Calculated properties

TmPtOS2Cl (P-3m1) by Boltzmann equation in r2SCAN+rVV10 => direction-averaged lattice contribution to the thermal conductivity at 300 K from Boltzmann transport theory at the r2SCAN level 41.78 W/m·K, proportion of κL due to wave-like phonon tunnelling at 300 K (Boltzmann equation, r2SCAN) 0.0 %, mean relative phonon linewidth at 300 K (dispersion-corrected r2SCAN) 0.5 %
orthorhombic PbDyCuS3 (Pnma), temperature: 300 by Boltzmann equation in r2SCAN => direction-averaged lattice contribution to the thermal conductivity at 300 K from Boltzmann transport theory at the r2SCAN level 0.61 W/m·K, lattice thermal conductivity along the least conductive direction at 300 K (BTE, r2SCAN) 0.35 W/m·K, ratio of maximum to minimum directional lattice thermal conductivity at 300 K from the Boltzmann transport equation with the r2SCAN functional 2.62, r2SCAN average phonon linewidth-to-frequency ratio at 300 K 6.8 %, r2SCAN coherence fraction κC/(κP + κC) at 300 K 35 %